Computed values

## As vacancy complexed with F near the interface of coherently strained In0.5Ga0.5As on InP(001), 0.8 Å from interface 1 on the In0.5Ga0.5As side
TASK results
remark: one site in one model; shallow levels aren't counted; its depth differs with its charge
stable charge state q at EF = EV (In0.5Ga0.5As): 2 e
q(EF = E_CBM), In0.5Ga0.5As: 0.00 e

## β-Si3N4(0001) with 6.0 NH2 and 6.0 NH per nm², band of the N-H stretch of hydrogen-bonded NH bonded to two Si (the higher in wavenumber of 2 such; one mode per cell) at the reacting site before the step N-H* + N-Hf(NH2)3* → (N)2Hf(NH2)2* + NH3 (earlier: HfCl4 binds at N-H and loses Cl as HCl, then NH3 replaces the grafted group's Cl with NH2, releasing HCl (three times)), 1.5 nm² cell
PBEsol results
remark: not checked against measurements; rough, from few k-points
infrared intensity per cell, sum of the two in-plane polarizations: 1800 km/mol

## aluminum nitride (AlN), complex formed by B at the Al position and O at the N position, charge 0, spin 1/2, about Cs symmetry, nucleus: Al with 4 N at 1.88 to 1.93 Å and 1 B at 2.46 Å, 2.46 Å from the atom with the most spin, mean of 2 alike
PBEsol on HSE06 geometries results
²⁷Al quadrupolar coupling constant: -2.22 MHz
spin-up minus spin-down electron count in the atom's Voronoi cell: 0.065 electrons

## amorphous gallium zinc oxide with an atomic Ga:Zn ratio of 1:5, Ga atom (bonded to 4 O at 1.80 to 1.89 Å) (the higher in coupling of 2 such), sample 3, generated by quenching, no defect introduced
r²SCAN results
remark: such values missed their lab check; a learned potential made the glass
gallium-71 quadrupolar coupling C_Q: 10.8 MHz
asymmetry parameter of the nuclear quadrupole interaction: 0.33

## titanium substituting for nickel at the Σ5 (310)[001] symmetric tilt grain boundary in fluorite NiSi2, one segregated atom for every 0.92 nm² of boundary
RPBE results
remark: not checked against measurements; may depend strongly on the coverage; the fracture surfaces are metastable; the cut leaves faces that lie above the crystal's plain ones
change in ideal work of separation per segregant atom, Rice-Wang thermodynamic model, segregant at its most favourable site on either fracture surface (negative if embrittling): 0.05 eV

## Ti2CN in I4_1/amd, tetragonal, Pt interstitial migration, ordered alloy
PBEsol on r²SCAN geometries results
remark: not checked against measurements
Em along [100]: 1.38 eV
migration energy for three-dimensional diffusion: 1.56 eV
highest saddle-point energy along the Pt diffusion path relative to bulk Pt: 10.60 eV
energy of the true interstitial relative to the lowest-energy configuration, in which it occupies a host site: 1.02 eV
migration barrier for purely interstitial diffusion, without occupying a host lattice site: 0.36 eV

## the reaction SiHCl3* → SiCl3* + H* on Ru/Si-terminated CsCl-type RuSi(110) precovered with 2.1 tmm per nm², 0.97 nm² cell, tmm: trimethylenemethane
harmonic transition-state theory on RPBE//rev-vdW-DF2 results
remark: it may split as it lands; a lower path may have been missed; may be too fast, as any rise to the separated fragments isn't counted; the reactant is unbound in this method, so this means little
log10 of the forward rate constant in s⁻¹ at 200 °C: 7.0
log10 of the forward rate constant in s⁻¹ at 300 °C: 7.9
log10 of the forward rate constant in s⁻¹ at 400 °C: 8.5

## reaction Rh(Me-amd)(CO)2* → Rh(Me-amd)(CO)* + CO* on Rh(111) precovered with 15.9 Zn per nm², 1.57 nm² cell, Me-amd: N,N'-dimethylacetamidinate
r²SCAN+rVV10//rev-vdW-DF2 results
remark: the same calculation in rev-vdW-DF2 missed its lab check on clean surfaces' barriers; the barrier may be too high, as the path starts above the reactants' lowest state; the slab's lower magnetic state isn't used
activation energy (Ea) relative to the adsorbed reactant state: 0.87 eV
ETS relative to the gas-phase reactant: -0.86 eV
transition-state energy relative to that on the clean surface, both referenced to the gas phase: 3.10 eV

## N-incorporated SiO2 on Si(001), Si atom (bonded to 1 N at 1.85 Å and 3 Si at 2.33 to 2.45 Å; bonded to the added N; 2.4 Å into the Si from the interface) at a Si dangling bond (backed by three Si) with N in place of the Si (charge 0; 1.8 Å into the Si from the interface) in a stack
PBEsol ΔSCF on HSE06 geometries results
remark: atoms' shifts narrowly missed their lab check; one small model of the interface; the frozen core made Si's shifts 12% too large in test molecules
BE(Si 2p) − mean BE(Si 2p inside defect-free Si): 0.74 eV
initial-state component of the Si 2p binding-energy shift, referenced to the average peak position inside the pristine silicon: 0.65 eV
final-state contribution to the Si 2p core-level shift relative to the mean line inside defect-free Si: 0.09 eV

## MgO in Fm-3m, Pd on Mg's site, net spin 0 μB at charge +2 and 1 μB at charge +1
DD-r²SCAN + one-dimensional multiphonon theory with HSE06 coupling results
remark: the carrier changes its orbital on the way; other routes probably dominate; such values missed their lab check badly, and real capture can be far faster
direct non-radiative multiphonon capture cross-section for holes at room temperature, defect initially in charge state +1: 3.4e-24 cm²

## gaseous PH2(OEt), name: ethoxyphosphine
binary-encounter-Bethe (BEB) theory on G0W0 levels//ωB97X-D3(BJ) results
remark: this method missed its lab check
maximum total EI cross section: 11.7 Å²

## zinc-blende CdTe in F-43m, Ag on Cd's site next to Na on Cd's site, charge 0, Cs symmetry, local vibrational mode: the 3rd highest of 4 found about its light atoms
PBEsol at r²SCAN's lattice results
remark: may lie within the host's longitudinal optical band
harmonic frequency calculated in the 64-atom host supercell with one k-point: 159 cm⁻¹

## monoclinic gallia, complex formed by C at the O position and a H interstitial defect, O site, CN = 3 (Ga), d_avg = 1.91 Å, M = 1 μB (q = +2), 0 μB (q = +1), metastable at q = +1
HISS results
remark: it has rearranged away from the named sites; one charge is never the lowest (negative U); such values missed their lab check
vertical optical emission energy, conduction band to defect, charge +2 before capture: 0.54 eV
vertical photoionisation energy for electron release from charge state +1: 4.45 eV

## the gas-phase abstraction RhH(CO)4 + CF3 → Rh(CO)4 + CHF3
transition-state theory with Eckart tunneling on r²SCAN-D4//ωB97X-D3(BJ) results
remark: not checked against measurements; overstated, as the saddle lies below the reactants
base-10 logarithm of the limiting high-pressure rate constant k∞ in cm³ molecule⁻¹ s⁻¹ at 100 °C: -12.9
base-10 logarithm of the limiting high-pressure rate constant k∞ in cm³ molecule⁻¹ s⁻¹ at 200 °C: -13.2
base-10 logarithm of the limiting high-pressure rate constant k∞ in cm³ molecule⁻¹ s⁻¹ at 300 °C: -13.3
base-10 logarithm of the limiting high-pressure rate constant k∞ in cm³ molecule⁻¹ s⁻¹ at 400 °C: -13.4

## lone hydrogen adatom on bare cubic-phase TaN(100) with a distorted structure
transition-state theory on rev-vdW-DF2 results
remark: the same calculation in r2SCAN+rVV10 missed its lab check on barriers; a soft, vacancy-free slab, unlike the real crystal
k_hop per path along the easiest direction (T = 25 °C): 260 s⁻¹
k_hop per path along the easiest direction (T = 100 °C): 36000 s⁻¹
k_hop per path along the easiest direction (T = 250 °C): 1e+07 s⁻¹
k_hop per path along the easiest direction (T = 400 °C): 2.4e+08 s⁻¹

## the aqueous cleavage of the Ge-Se bond of GeH2(OH)-SeGeH3 (a cluster model of GeSe) by H3PO4, 3 further explicit waters, etchant at 1 mol/L, direct path with no adduct
PBE0-D3(BJ)/SMD//B3LYP-D4 results
remark: this method missed its lab check; rough, as its top isn't a saddle
Gibbs free energy of activation ΔG‡ at 25 °C for the greatest climb from the reactants or any previously reached minimum: 77.5 kJ/mol
lg(k/s⁻¹) per bond from Eyring theory at 25 °C and c(etchant) = 1 mol/L: -0.8

## amorphous As2Se3, reaction As-As + HCl → As-Cl + H-As of one molecule with one As-As bond, at one 2.53 Å bond picked for a low product, with the attacked As bonded to 2 Se and 1 As, and the leaving As to 1 Se and 2 As at angles of 85° and 95° to the bond
r²SCAN+rVV10 results
remark: a learned potential made the glass
ZPE correction to the energy of the reactant complex (relative to the isolated molecule and pristine glass): 0.03 eV
ΔZPE‡ relative to the separated gas molecule and glass host: -0.07 eV
ZPE correction to ΔE_rxn (relative to the separated gas molecule and glass): 0.05 eV

## amorphous multicomponent oxide with In, Ga and Zn cations in a mole ratio of 2:3:1, O atom (bonded to 1 In and 2 Ga; 2.74 Å from the defect) at an O vacancy with one H 2.1 Å away (charge -1; as H on metal; the missing O was bonded to 1 In and 2 Ga; the metals nearest to the vacant site are Ga at 1.6 Å, Ga at 1.6 Å, In at 2.3 Å, Ga at 3.5 Å and Ga at 3.8 Å)
HSE06 on r²SCAN geometries results
remark: such values missed their lab check; a learned potential made the glass; metals trap two of the electrons, and in HSE06 such forms are almost never as stable as charge +1
¹⁷O quadrupole coupling constant (C_Q): 4.49 MHz

## gallium(III) nitride (GaN), Au at the Ga position, charge -1, spin 1/2, about C3v symmetry, nucleus: Ga with 4 N at 1.95 to 1.96 Å, 5.15 Å from the atom with the most spin
PBEsol on HSE06 geometries results
remark: the isotropic part lacks core polarization
Fermi contact term for ⁶⁹Ga: 28.1 MHz
Ga-69 dipolar hyperfine constant A_dip (A∥ = A_iso + 2A_dip): 1.83 MHz

## cobalt aluminide (CoAl) in Pm-3m, cubic, C atoms dispersed at random in the lattice interstices, 11.8 per 100 host sites, ferromagnetic initial configuration
r²SCAN on PBEsol geometries results
remark: a cell changed shape, which a film might not allow; not fully relaxed; this functional tends to overestimate metals' moments
mean absolute value of the on-site magnetic moments mi: 0.30 Bohr magnetons
largest local magnetic moment magnitude: 1.23 Bohr magnetons

## YAG (Y3Al5O12) in Ia-3d, interstitial Ni
G0W0@r²SCAN + r²SCAN relaxation energies results
remark: a lower state may be missing; less sure for a partly filled d or f shell; the host's gap may be too narrow; not converged with the cell's size; not checked against measurements
(0/+) CTL above the VBM: 4.90 eV

## ruthenium metal (Ru) in P6_3/mmc, hexagonal, pair of substitutional titanium (replacing ruthenium) and interstitial hydrogen atoms, 4.28 Å pair in a 96-site cell, 1 host atom common to both first shells, H–Ru coordination number 6
r²SCAN results
remark: not checked against measurements
E_bind (> 0 attractive, < 0 repulsive): -0.007 eV

## polar orthorhombic (Pca21) ZrO2 with Ge on 3.12% of the cation sites and Ce on 3.12% of the cation sites, stress-free, one quasi-random Zr30GeCeO64 cell
r²SCAN+rVV10 results
unit-cell volume per cation site: 34.08 Å³
mean displacement of the anions along the polar axis from the cubic fluorite positions: 0.261 Å

## bare monoclinic ZrO2(001), ordered monolayer of the amine C12H27N (R-NH2 → RNH2*, R = dodecyl), 2.48 molecules per nm², 2 per cell
r²SCAN+rVV10 on rev-vdW-DF2 geometries results
remark: not checked against measurements; the surface may rebuild to a lower form; includes a rearrangement of the surface
ΔE_rxn per molecule (vs uncoated surface + gas, negative if favourable): -2.57 eV